Hf3BSe3 (P21/m), (010) surface, 8.9 Å film
functional: BEEF-vdW
density of states N(E) averaged over approximately E_F ± 0.2 eV: 0.330 states/eV per atom

Zr₈N₂O₃ (#12), (110) face, film thickness 11.0 Å
functional: HSE03
density of states N(E) averaged over approximately E_F ± 0.2 eV: 0.521 states/eV per atom

GaPtCoTi (#119)
functional: LDA
density of states N(E) averaged over approximately E_F ± 0.2 eV: 0.547 states/eV per atom
avg. Fermi velocity v_F: 2.039 10⁵ m/s

Ca4Mg3 (R-3), (11-20) surface, 14.9 Å film
functional: HSEsol
density of states N(E) averaged over approximately E_F ± 0.2 eV: 0.779 states/eV per atom

Au₃SbBi₂, (100)-cut slab, approximately 14 Å in thickness, {11-20}-oriented in the parent hexagonal frame, lead in place of the outermost bismuth
functional: r2SCAN
density of states N(E) averaged over approximately E_F ± 0.2 eV: 0.420 states/eV per atom

Mo₂V (#63), (010) face, film thickness 13.0 Å
functional: GAM
density of states N(E) averaged over approximately E_F ± 0.2 eV: 0.763 states/eV per atom

MnAuAg (I4mm), (110) surface, 7.1 Å film
functional: HSEsol
density of states N(E) averaged over approximately E_F ± 0.2 eV: 0.319 states/eV per atom
spin polarization near E_F: -3.40 %
maximum local spin moment: 4.595 Bohr magnetons

CrB-type NbB, (100) face, film thickness 9.8 Å
functional: optB88-vdW
density of states N(E) averaged over approximately E_F ± 0.2 eV: 0.509 states/eV per atom